At the PET-OMAD-S (machine-learned potential) level, NbTi₃C₂N₂ [I4/mmm] shows a volume of 10 Å³/atom.